{"compound": "VC", "space_group": "P-6m2", "method": "PBEsol", "longitudinal sound velocity vl (polycrystalline) [km s⁻¹]": 9.219, "isotropic aggregate VS [km s⁻¹]": 5.114, "elastic Debye temperature θD [K]": 814.2}
{"compound": "MoO2", "space_group": "Pa-3", "system": "using the RuO2 cell parameters", "method": "PBEsol", "remark": "doubtful", "longitudinal sound velocity vl (polycrystalline) [km s⁻¹]": 7.925, "isotropic aggregate VS [km s⁻¹]": 3.430, "elastic Debye temperature θD [K]": 548.2}
{"compound": "Li3NpS4", "space_group": "C2/c", "method": "PBEsol", "longitudinal sound velocity vl (polycrystalline) [km s⁻¹]": 4.103, "isotropic aggregate VS [km s⁻¹]": 2.330, "elastic Debye temperature θD [K]": 294.8}
{"compound": "Mg2Ni", "space_group": "Fm-3m", "method": "CHGNet 0.3.0 (machine-learned potential)", "longitudinal sound velocity vl (polycrystalline) [km s⁻¹]": 4.783, "isotropic aggregate VS [km s⁻¹]": 2.295, "elastic Debye temperature θD [K]": 286.9, "observed": "Mg2Ni (P6222): Debye temperature 420 K (Ni-site Debye temperature only, from gamma-ray scattering, nuclear resonant photon scattering)"}
{"compound": "BaFe2Ga5", "space_group": "Immm", "method": "PBEsol", "longitudinal sound velocity vl (polycrystalline) [km s⁻¹]": 4.065, "isotropic aggregate VS [km s⁻¹]": 2.329, "elastic Debye temperature θD [K]": 293.1}
{"compound": "Ga2Sn4BiAs", "space_group": "P1", "method": "r2SCAN", "longitudinal sound velocity vl (polycrystalline) [km s⁻¹]": 3.594, "isotropic aggregate VS [km s⁻¹]": 1.996, "elastic Debye temperature θD [K]": 209.8}
{"compound": "FeCo4Pt", "space_group": "F-43m", "system": "using the NbCo4Pt cell parameters", "method": "MACE-MPA-0 (machine-learned potential)", "longitudinal sound velocity vl (polycrystalline) [km s⁻¹]": 5.312, "isotropic aggregate VS [km s⁻¹]": 2.867, "elastic Debye temperature θD [K]": 409.7}
{"compound": "SrB6", "space_group": "Pm-3m", "method": "PET-MAD-S 1.6 (machine-learned potential)", "longitudinal sound velocity vl (polycrystalline) [km s⁻¹]": 8.905, "isotropic aggregate VS [km s⁻¹]": 5.549, "elastic Debye temperature θD [K]": 832.0, "observed": "Debye temperature 889 K"}
{"compound": "TaPd7", "space_group": "Fm-3m", "method": "SevenNet-0 (machine-learned potential)", "longitudinal sound velocity vl (polycrystalline) [km s⁻¹]": 4.557, "isotropic aggregate VS [km s⁻¹]": 2.063, "elastic Debye temperature θD [K]": 277.6}
{"compound": "Ta5Ti3", "space_group": "Im-3m", "method": "EAM (force field)", "longitudinal sound velocity vl (polycrystalline) [km s⁻¹]": 4.329, "isotropic aggregate VS [km s⁻¹]": 2.151, "elastic Debye temperature θD [K]": 274.8}
{"compound": "TaRhCo4", "space_group": "F-43m", "method": "MACE-MPA-0 (machine-learned potential)", "longitudinal sound velocity vl (polycrystalline) [km s⁻¹]": 5.649, "isotropic aggregate VS [km s⁻¹]": 2.881, "elastic Debye temperature θD [K]": 414.4}
{"compound": "MnScSb2", "space_group": "P-3m1", "method": "r2SCAN", "longitudinal sound velocity vl (polycrystalline) [km s⁻¹]": 4.259, "isotropic aggregate VS [km s⁻¹]": 2.403, "elastic Debye temperature θD [K]": 276.8}